Computed values

compound  symmetry  functional  calculated E$_{gap}$ [eV]
PdInF$_6$  P$\bar{1}$  HSE06  2.56